Simulation summary

CsNaOsO4 (space group I-4), -1% uniaxial strain along [001] by HSE06 -> mean electron mass 4.28 m_e
C5H3BrN2O2 (space group P1), at 4 GPa by rVV10 -> mean electron mass 1.80 m_e
RbCrTeO6 (space group P312), at 5 GPa by HSE06 -> mean electron mass 4.36 m_e
cubic NbIrPb (space group No. 216) by GGA-PBEsol -> mean electron mass 0.23 m_e
hexagonal zinc telluride (space group No. 181), at 6 GPa by HSE06 -> mean electron mass 0.24 m_e; vs experiment: ZnTe (F-43m) at ambient pressure: electron mass 0.12 m_e (average weighted mass)
orthorhombic BaSrPb4O6 (space group No. 38), on the lattice of BaSrSn4O6 by rSCAN -> mean electron mass 0.31 m_e
monoclinic La2TaNbO8 (space group No. 3) by r²SCAN -> mean electron mass 2.44 m_e
tetragonal Rb3MnCl5 (space group No. 140) by GGA-PBEsol (remark: doubtful) -> mean electron mass 6.92 m_e
CuCNS (space group P63mc), +2.25% shear strain between [0001] and [11-20] by r²SCAN -> mean electron mass 0.76 m_e
K3BAs2 (space group C2/c) by HSE06 -> mean electron mass 0.53 m_e
C5H5Cl3Ti (space group P21/m) by LDA (remark: doubtful) -> mean electron mass 3.95 m_e
monoclinic LaCN2Cl (space group No. 11), -3.6% biaxial strain in the (001) plane, other dimensions held by vdW-DF -> mean electron mass 1.71 m_e
orthorhombic molybdenum(VI) sulfide (space group No. 62), +1.2% biaxial strain in the (001) plane by r2SCAN+rVV10 -> mean electron mass 1.27 m_e
rhombohedral Mg2ScSbO6 (space group No. 146) by WC -> mean electron mass 0.47 m_e
scheelite-type strontium molybdate(VI) (space group No. 88) by r²SCAN -> mean electron mass 2.52 m_e
rhombohedral CB4Cl6O (space group No. 160), +3% shear strain between [11-20] and [0001] by HSE06+D3 (remark: doubtful: two programs disagree under rVV10) -> mean electron mass 2.64 m_e
Mg2SnZnO4 (space group P2/m), at 4 GPa by HSE06 -> mean electron mass 0.42 m_e
triclinic C6H6AlIO2 (space group No. 2), at 1 GPa by rev-vdW-DF2 (remark: doubtful) -> mean electron mass 4.45 m_e
rhombohedral AgLuTe2 (space group No. 166) by WC -> mean electron mass 0.22 m_e
monoclinic C6H9N3S2 (space group No. 4), -2.4% biaxial strain in the (001) plane by rVV10 (remark: doubtful: the cell isn't fully relaxed) -> mean electron mass 2.10 m_e
CF4 (space group Cmc21), at 1 GPa by rev-vdW-DF2 -> mean electron mass 0.68 m_e
hexagonal TiSiC2 (space group No. 186), -1.5% uniaxial strain along [11-20] by r²SCAN (remark: doubtful) -> mean electron mass 0.67 m_e
triclinic C4H5IN2O (space group No. 2), at 2 GPa by HSE06+D3(BJ) -> mean electron mass 1.46 m_e
trigonal ordered Mg0.5Cd0.5S (space group No. 156), +1% biaxial strain in the (10-10) plane by r²SCAN -> mean electron mass 0.22 m_e
keatite (silicon(IV) oxide) (space group No. 96), +1.5% uniaxial strain along [001] by MVS -> mean electron mass 0.54 m_e; vs experiment: SiO2 (amorphous): electron mass 0.5 m_e (film, tunnelling effective mass, thermally grown thin oxide, Fowler-Nordheim tunnelling)
monoclinic C6N6Te3 (space group No. 11) by HSE06+D3(BJ) -> mean electron mass 0.79 m_e
trigonal InAlWO6 (space group No. 163) by LDA -> mean electron mass 0.92 m_e
tetragonal Na2MgSiS4 (space group No. 121) by TASK -> mean electron mass 0.67 m_e
C18H8N4O2 (space group C2/m) by r²SCAN (remark: doubtful) -> mean electron mass 1.45 m_e
monoclinic OsAsSe (space group No. 14) by GGA-PBEsol -> mean electron mass 1.44 m_e
trigonal ScZrTaO6 (space group No. 163), on the lattice of ScTiTaO6 by HLE17 (remark: doubtful) -> mean electron mass 1.63 m_e
trigonal PoSbBr (space group No. 156) by vdW-DF-cx (remark: doubtful: the gap is so narrow that the bands may be inverted) -> mean electron mass 0.08 m_e